First-principles data

formula & symmetry & case & functional & result \\
\hline
ZrBaTe$_6$ & Amm2 & -1.5% biaxial strain in the (001) plane & PBE+D3(BJ) & maximum first-shell bond length around zirconium 3.157 Å; perpendicular strain ε$_⊥$ along the (001) normal 0.683 % \\
TiLaO$_2$Te & P4/mmm & - & WC & density of electronic states g(E) within roughly 0.2 eV on either side of the Fermi level 0.437 states/eV per atom \\
CuCo & Cmmm & - & r2SCAN+rVV10 & magnetic moment 0.89 μ_B/atom \\
ordered ZnMo$_{0.5}$W$_{0.5}$O$_4$ & I$\bar{4}$ & - & GGA-PBE & electron band mass 1.11 m0 \\